Computed values

Calculations on the (100) facet of stannite Cu2GeHgTe4 (slab thickness = 6.1 Å) with DFT-r2SCAN yield a surface energy of 0.47 J/m². Calculations on the (11-20) facet of corundum-type divanadium trioxide (slab thickness = 4.8 Å) with DFT-HSE06 (remark: doubtful: it includes the strain energy of another functional's geometry) yield a surface energy of 1.59 J/m². With DFT (LDA), we obtain for the (001) facet of GaPdSc (Pnma) (slab thickness = 7.5 Å) (remark: doubtful: it includes the strain energy of another functional's geometry) a surface energy of 2.09 J/m². With DFT-HSE06, we obtain for the (11-20) facet of CoFe2Ni3 (P-3m1) (slab thickness = 4.9 Å) (remark: doubtful: it includes the strain energy of another functional's geometry) a surface energy of 1.69 J/m². Calculations on the (100) facet of BrCl3Cs2Sn (I4mm) (slab thickness = 13.7 Å) with DFT-PBEsol yield a surface energy of 0.11 J/m². With MEAM (force field), we obtain for the (11-20) facet of CoPt3 (R-3m) (slab thickness = 4.1 Å) a surface energy of 2.10 J/m². Calculations on the (110) facet of Nb8TaTi2 (C2/m) (slab thickness = 8.6 Å) with DFT-r2SCAN yield a surface energy of 2.43 J/m². With PET-OMat-S (machine-learned potential), we obtain for the (001) facet of NiSiZr (P4/nmm) (slab thickness = 19.0 Å) a surface energy of 1.46 J/m². With DFT-HSE06, we obtain for the (010) facet of Al2Cu4Ni (Cm) (slab thickness = 8.9 Å) (remark: doubtful: it includes the strain energy of another functional's geometry) a surface energy of 1.59 J/m². With DFT-r2SCAN, we obtain for the (110) facet of antifluorite magnesium methanide (slab thickness = 7.7 Å) a surface energy of 1.47 J/m². With r2SCAN+rVV10, we obtain for the (010) facet of ScVO4 (scandium orthovanadate) (P2/c) (slab thickness = 15.6 Å) a surface energy of 0.54 J/m². Calculations on the (010) facet of Au2Mg3Zn4 (C2/m) (slab thickness = 8.5 Å) with DFT-r2SCAN yield a surface energy of 1.04 J/m².